Simulation summary

## amorphous Al2O3 with 7.2 OH per nm², reaction Mo(CO)6 → Mo(CO)5* + CO at a full inhibitor layer of hexafluoroacetylacetone (enol) (bound by Hhfac + OH* → C5HO2F6* + H2O; 2.7 per nm²), 1.11 nm² cell
rev-vdW-DF2//r²SCAN+rVV10 results
remark: not checked against measurements; from a constrained structure, not a true saddle; one patch of a glass that a learned potential made; the slab has a lower form
transition-state energy relative to the separated reactants: 6.74 eV
ΔE‡ (from the adsorbed state): 7.14 eV

## amorphous Si3N4 with 4.3×10¹⁴ cm⁻² NH2 and 4.3×10¹⁴ cm⁻² NH, reaction [C4H8O]* + Mo(CO)6 → [C4H8O]Mo(CO)5* + CO at a full inhibitor layer of butanal (bound by butanal → C4H8O*; 0.9 per nm²), 1.16 nm² cell
rev-vdW-DF2//r²SCAN+rVV10 results
remark: not checked against measurements; a higher saddle may lie on the way; from a constrained structure, not a true saddle; its edge-sharing tetrahedra may be unusually reactive; one patch of a glass that a learned potential made; the slab has a lower form
transition-state energy relative to the separated reactants: 1.98 eV
ΔE‡ (from the adsorbed state): 2.44 eV

## clean tungsten (110) surface, reaction MoCl5 → MoCl4* + Cl* at a full inhibitor layer of 1-hexyne (bound by BuCCH → C6H9* + ½ H2; 5.4 per nm²), less one molecule per cell,, 1.48 nm² cell
rev-vdW-DF2//r²SCAN+rVV10 results
remark: not checked against measurements; an unconfirmed saddle; other bonds change too; the inhibitors move aside, over an unknown barrier; the top may be a constrained point on the way into the layer
transition-state energy relative to the separated reactants: -0.81 eV
transition-state destabilization by the inhibitor (positive if raised), inhibited minus uninhibited surface at their respective best sites: 5.32 eV

## amorphous Ta2O5 with 4.7 OH/nm², reaction O-H* + HfI4 → O-HfI3* + HI, 1.27 nm² cell
HSE06-D3(BJ)//r²SCAN+rVV10 results
remark: r2SCAN+rVV10 missed its lab check on barriers; one patch of a glass that a learned potential made; the slab has a lower form
transition-state energy relative to the separated reactants: -2.27 eV

## amorphous SiO2 with 4.1 OH/nm², reaction O-H* + MoCl5 → O-MoCl4* + HCl at a full inhibitor layer of 1,3-dimethylimidazol-2-ylidene (bound by IMe + H* → C5H9N2*; 0.7 per nm²), 1.45 nm² cell
rev-vdW-DF2//r²SCAN+rVV10 results
remark: not checked against measurements; one patch of a glass that a learned potential made; the slab has a lower form
transition-state energy relative to the separated reactants: -0.12 eV
ΔE‡ (from the adsorbed state): 1.76 eV
transition-state destabilization by the inhibitor (positive if raised), inhibited minus uninhibited surface at their respective best sites: 0.19 eV
reaction energy to the adsorbed products, relative to the separated reactants: -0.32 eV
energy of the separated products relative to the separated reactants: -0.38 eV

## clean ruthenium (0001) surface, reaction Hf(OtBu)4 → C16H35HfO4* + H* (by C-H scission; Hf(OtBu)4 = tetrakis(tert-butoxo)hafnium) at a full inhibitor layer of butanethiol (bound by BuSH → C4H9S* + ½ H2; 5.7 per nm²), 1.57 nm² cell
optB88-vdW//r²SCAN+rVV10 results
remark: not checked against measurements; from a constrained structure, not a true saddle; the inhibitors move aside, over an unknown barrier
transition-state energy relative to the separated reactants: 4.00 eV
ΔE‡ (from the adsorbed state): 5.08 eV
transition-state destabilization by the inhibitor (positive if raised), inhibited minus uninhibited surface at their respective best sites: 5.72 eV

## bare Cu(111), reaction Ru(EtCp)2 → Ru(EtCp)* + EtCp* (Ru(EtCp)2 = bis(ethylcyclopentadienyl)ruthenium) at a full inhibitor layer of trichloro(propyl)silane (bound by Si(nPr)Cl3 → SiC3H7Cl2* + Cl*; 2.0 per nm²), 1.48 nm² cell
optB88-vdW//r²SCAN+rVV10 results
remark: not checked against measurements; a surface atom is drawn up, over an unknown barrier; from a constrained structure, not a true saddle; the inhibitors move aside, over an unknown barrier
transition-state energy relative to the separated reactants: 1.28 eV
ΔE‡ (from the adsorbed state): 2.38 eV
transition-state destabilization by the inhibitor (positive if raised), inhibited minus uninhibited surface at their respective best sites: 1.51 eV

## amorphous-phase HfO2, reaction Hf-O + CH3OH → Hf-OCH3 + H-O of one molecule with one Hf-O bond, at one 2.17 Å bond picked as typical, with the attacked Hf bonded to 7 O, and the leaving O to 4 Hf at angles of 101°, 106° and 130° to the bond
r²SCAN on r²SCAN+rVV10 geometries results
remark: barely checked against measurements; a learned potential made the glass; probably about 0.2 eV too low, to judge by coupled cluster on molecules; the search is unsure in glasses with a metal; the attacked bond doesn't fully break; a higher saddle may lie on the way
transition-state energy relative to the gas-phase molecule and pristine glass: 3.86 eV

## amorphous-phase Hf2Si2O5N2, reaction Si-N + H2O → Si-OH + H-N of one molecule with one Si-N bond, at one 1.7 Å bond picked as typical, with the attacked Si bonded to 2 O and 2 N, and the leaving N to 3 Si at angles of 122° and 123° to the bond
PBE0-D3(BJ) on r²SCAN+rVV10 geometries results
remark: barely checked against measurements; a learned potential made the glass; other bonds change too; probably about 0.2 eV too low, to judge by coupled cluster on molecules; the search is unsure in glasses with a metal; the highest of 2 saddles; the attacked bond doesn't fully break; a higher saddle may lie on the way
transition-state energy relative to the gas-phase molecule and pristine glass: 1.30 eV

## amorphous MoO3 with an OH density of 4.1 nm⁻², as a model of native Mo oxide, reaction [C4H9O3P]H* + MoO2Cl2 → [C4H9O3P]MoO2Cl* + HCl at a full inhibitor layer of butylphosphonic acid (bound by BuPO3H2 + OH* → PC4H10O3* + H2O; 3.4 per nm²), 1.46 nm² cell
rev-vdW-DF2//r²SCAN+rVV10 results
remark: not checked against measurements; from a constrained structure, not a true saddle; one patch of a glass that a learned potential made
transition-state energy relative to the separated reactants: -0.04 eV
ΔE‡ (from the adsorbed state): 0.50 eV

## TiN(111), with a full layer of NH in the places of the next N, reaction N-H* + MoO2Cl2 → N-MoOCl2(OH)*, 0.93 nm² cell
RPBE//r²SCAN+rVV10 results
remark: r2SCAN+rVV10 missed its lab check on barriers
transition-state energy relative to the separated reactants: 0.63 eV

## H-passivated Si(100)-2×1 with each dimer atom bonded to one H, reaction Si-H* + Ru(EtCp)2 → Si-Ru(EtCp)* + EtCpH (Ru(EtCp)2 = bis(ethylcyclopentadienyl)ruthenium) at a full inhibitor layer of butylphosphonic acid (bound by BuPO3H2 + H* → PC4H10O3* + H2; 5.1 per nm²), 1.18 nm² cell
HSE06-D3(BJ)//r²SCAN+rVV10 results
remark: not checked against measurements; a surface atom is drawn up, over an unknown barrier; from a constrained structure, not a true saddle; its electronic state is in doubt; other bonds change too
transition-state energy relative to the separated reactants: 6.17 eV
ΔE‡ (from the adsorbed state): 6.78 eV